Calculations on 1T-hafnium diselenide (space group P-3m1) with PBE+D3(BJ) yield a length of lattice vector a of 3.713 angstrom, a c of 6.083 angstrom, a D_calc of 7.693 g/cm3 and a mean nearest-neighbor separation of 2.666 angstrom. When HfSe2 (P-3m1) is measured, a = 3.748, c = 6.159 Å (octahedral coordination) and the density is 7.46 g/cm³. Calculations on Pd2InAl3 (space group Fmm2) with PBEsol yield a length of lattice vector a of 5.390 angstrom, a b of 8.887 angstrom, a c of 8.475 angstrom, a D_calc of 6.685 g/cm3, a mean nearest-neighbor separation of 2.632 angstrom and a min. Pd–1NN distance of 2.596 angstrom.